First-principles data

| compound | space group | method | mixing energy relative to K₂AgBi and Cs₂AgBi in the Cmcm structure [meV/atom] |
|---|---|---|---|
| CsK3Ag2Bi2 | Pm | PBE+D3(BJ) | 14.43 |